Computed values

hexagonal carborundum (P6_3mc), interstitial Al at the core of the basal 30° Shockley partial dislocation with C core atoms, 4H polytype, Burgers vector 1/3⟨1-100⟩, line along ⟨11-20⟩, glide plane (0001), core structure: glide set, with its core atoms paired along the line, one defect per 12.3 Å of line
functional: DFT-r2SCAN
d_NN(Al) at the dislocation core, q = +1: 1.84 Å
Löwdin Q(Al), core site, charge state +1: 0.94 e
separation between the most favourable binding site and the centre of the dislocation core in charge state +1: 1.0 Å
percentage excess in Voronoi volume, in the pristine core, at its preferred site in charge state +1: -3.0 %